Calculated properties

W substituting for In, with extra H, close to the interface of amorphous Al2O3 with bixbyite-type In2O3(001), in bixbyite In2O3, 6.6 Å from interface 1; DFT (r2SCAN) (remark: one site in one model; one charge is only metastable; the passivant doesn't stay bonded at the defect; an unsure charge correction; the same calculation in HSE06 missed its lab check); ε(+4/+3) − E_VBM of bixbyite In2O3: 1.84 eV